{"compound": "Cr12Fe3S20", "space_group": "P-1", "method": "DFT (r2SCAN)", "magnetic moment per atom [Bohr magnetons per atom]": 0.7}